half-Heusler ZrPdGe [F-43m]; AMSET (on r2SCAN's bands); electron mobility μ_n in the solar cell 166.8 cm²/(V s); μ_p in the cell 111.7 cm²/(V s)
SbSe2 [C2/m]; AMSET (on r2SCAN's bands); electron mobility μ_n in the solar cell 63.9 cm²/(V s); μ_p in the cell 86.0 cm²/(V s)
ScIn3S6 [R3]; AMSET (on r2SCAN's bands); electron mobility μ_n in the solar cell 63.8 cm²/(V s); μ_p in the cell 12.8 cm²/(V s)
TlYTe4 [P4/nbm]; AMSET (on r2SCAN's bands); electron mobility μ_n in the solar cell 127.8 cm²/(V s); μ_p in the cell 84.9 cm²/(V s)
Mg3WN4 [Pmn21]; AMSET (on r2SCAN's bands); electron mobility μ_n in the solar cell 5.5 cm²/(V s); μ_p in the cell 9.1 cm²/(V s)
Er2O2Se [P-3m1]; AMSET (on r2SCAN's bands); electron mobility μ_n in the solar cell 38.2 cm²/(V s); μ_p in the cell 34.4 cm²/(V s)
chalcopyrite NaPN2; AMSET (on r2SCAN's bands); electron mobility μ_n in the solar cell 33.9 cm²/(V s); μ_p in the cell 7.5 cm²/(V s)
Ca8As5Br [I-4]; AMSET (on r2SCAN's bands); electron mobility μ_n in the solar cell 10.2 cm²/(V s); μ_p in the cell 29.5 cm²/(V s)